Computed values

Crystal; Symmetry; Method; Lowest Γ-point phonon frequency excluding acoustic modes (imaginary reported as negative) [1/cm]
Cu2Ni3Sn2; R-3m; DFT-PBEsol; 47.54